DFT results

## tetragonal CuCaF4 (I4/mcm, No. 140)
r2SCAN+rVV10 results
formation energy: -3.09 eV per atom

## rhombohedral CrMn3LiO8 (R3m, No. 160)
r2SCAN+U results
formation energy: -2.02 eV per atom

## monoclinic Fe2Cu2Ba4O9 (C2, No. 5)
r2SCAN results
formation energy: -2.05 eV per atom

## B20 cobalt monosilicide
LDA results
formation energy: -0.77 eV per atom
experiment: formation enthalpy -100.8 kJ/mol (298 K)

## triclinic RuIF5 (P-1, No. 2)
r2SCAN+rVV10 results
formation energy: -1.62 eV per atom

## NaZn2InS4 (R-3m)
r2SCAN+rVV10 results
formation energy: -1.02 eV per atom

## SrClF (I41md)
r2SCAN results
formation energy: -3.50 eV per atom

## Ge4TeSe3 (Pm)
r2SCAN+rVV10 results
formation energy: -0.16 eV per atom

## orthorhombic LuAsO4 (lutetium orthoarsenate) (Cmcm, No. 63)
PBE results
formation energy: -2.25 eV per atom

## zinc-blende thallium phosphide
r2SCAN results
formation energy: 0.15 eV per atom

## KAgS (Fddd)
r2SCAN+rVV10 results
formation energy: -0.71 eV per atom

## CsBrO4 (I41/amd)
r2SCAN results
formation energy: -0.44 eV per atom

## NaCuMnSe2 (P4/nmm)
r2SCAN results
formation energy: -0.77 eV per atom

## tetragonal SrLiSF (P4/nmm, No. 129)
HSE06 results
formation energy: -2.65 eV per atom

## orthorhombic Rh2YB (Pnma, No. 62)
r2SCAN results
formation energy: -0.62 eV per atom

## orthorhombic Rh3Ca2Si5 (Ibam, No. 72)
r2SCAN results
formation energy: -0.84 eV per atom

## CaCo3Cu2As3 (Cmcm)
r2SCAN+rVV10 results
formation energy: -0.29 eV per atom

## rhombohedral Zn6Sm2Sb7 (R-3m, No. 166)
r2SCAN results
formation energy: -0.41 eV per atom

## Na2CoO3 (Cmcm)
HSE06 results
formation energy: -1.27 eV per atom

## rhombohedral Mg2GeO6Te (R-3, No. 148)
r2SCAN+rVV10 results
formation energy: -2.15 eV per atom

## cubic Sn3Zn2Hg3Rh8 (Pm-3m, No. 221)
r2SCAN results
formation energy: -0.28 eV per atom

## tetragonal Co2Mn2C (P4/mmm, No. 123)
r2SCAN results
formation energy: 0.03 eV per atom

## hexagonal ReGdC2 (P6_3/mmc, No. 194)
r2SCAN results
formation energy: -0.10 eV per atom

## rhombohedral TaLuPbSrO6 (R3, No. 146)
r2SCAN results
formation energy: -3.03 eV per atom

## tetragonal Rh11Gd2H7 (P4/mmm, No. 123)
r2SCAN results
formation energy: -0.22 eV per atom

## Ti6O11 (Amm2)
r2SCAN+U results
formation energy: -3.21 eV per atom
experiment: Ti6O11 (P-1): formation enthalpy -5248.1 kJ/mol (298 K)

## monoclinic MnMoO5P (C2/c, No. 15)
r2SCAN+U results
formation energy: -2.28 eV per atom

## triclinic PbO3H3 (P1, No. 1)
r2SCAN results
formation energy: -1.06 eV per atom

## β-chromium(II) pyrophosphate
r2SCAN+U+rVV10 results
formation energy: -2.31 eV per atom

## cubic BiAuSr (F-43m, No. 216)
r2SCAN results
formation energy: -0.80 eV per atom

## hexagonal CsMnBr3 (caesium manganese bromide) (P6_3/mmc, No. 194)
PBE results
formation energy: -1.25 eV per atom

## EuAl2Te4 (I422)
r2SCAN results
formation energy: -0.97 eV per atom